First-principles data

At the r²SCAN level, monoclinic Ca<sub>2</sub>Si<sub>9</sub>B<sub>36</sub>C [Cm] (for T = 600 K) (remark: metallic, and in good metals electrons carry most of the heat; the lattice part leaves out scattering by electrons, so may be too high) shows a lattice thermal conductivity within one 100 nm grain (a) of 6.5 W/(m K), a lattice thermal conductivity within one 100 nm grain (b) of 6.0 W/(m K) and a lattice thermal conductivity within one 100 nm grain (c) of 6.8 W/(m K).
At the r2SCAN+rVV10 and r2SCAN level, orthorhombic barium thioaluminate (BaAl<sub>2</sub>S<sub>4</sub>) [Cccm] shows a strongest Raman line of 359 cm-1, a strongest Raman line percent of area of 31, a strongest Raman line efficiency of 230 ×10⁻⁹ per cm per sr, a total Raman efficiency of 750 ×10⁻⁹ per cm per sr and a mean electronic permittivity of 4.12.
At the HSE06+SOC level, negative charge carriers (e⁻) in trigonal SrCaMg<sub>2</sub>Sn<sub>2</sub> intermetallic [P3m1] shows a Seebeck coefficient at 300 K (doping 1e+18 per cm³) of -24 μV/K, a Seebeck coefficient at 300 K (doping 1e+19 per cm³) of -25 μV/K, a Seebeck coefficient at 300 K (doping 1e+20 per cm³) of -26 μV/K and a Seebeck coefficient at 300 K (doping 1e+21 per cm³) of -22 μV/K.
According to r2SCAN+SOC, negative charge carriers (e⁻) in rhombohedral InGaAsP [R3m] (remark: The undoped crystal's own electrons and holes change the coefficient by 10 μV/K or more up to 10¹⁸ per cm³ at 600 K and up to 10¹⁹ at 900 K, and the second set's often at heavier doping and lower temperature too. Those values hang on the gap, and on giving electrons and holes the same relaxation time. r2SCAN usually makes a gap too narrow. HSE06 gives these bands a gap of 0.61 eV) has a Seebeck coefficient at 600 K (doping 1e+18 per cm³) of -231 μV/K, a Seebeck coefficient at 600 K (doping 1e+19 per cm³) of -122 μV/K and a Seebeck coefficient at 600 K (doping 1e+20 per cm³) of -73 μV/K.
According to r²SCAN, orthorhombic scandium sulfide (Sc<sub>3</sub>S) [Cmcm] has a formation energy of -0.99 eV per atom.
According to r2SCAN+SOC, electrons in YSi3N5 [P212121] has a Seebeck coefficient at 900 K (doping 1e+18 per cm³) of -817 μV/K, a Seebeck coefficient at 900 K (doping 1e+19 per cm³) of -619 μV/K, a Seebeck coefficient at 900 K (doping 1e+20 per cm³) of -420 μV/K and a Seebeck coefficient at 900 K (doping 1e+21 per cm³) of -222 μV/K.
According to r²SCAN, tetragonal NaTPB (C<sub>24</sub>H<sub>20</sub>BNa) [I-42m] has a refractive indices for light polarised (across c) of 1.693 and a refractive indices for light polarised (along c) of 1.627.
According to r2SCAN+rVV10, Ga4SbAs3 [P-43m] has a specific heat at 300 K of 0.300 J/(g K).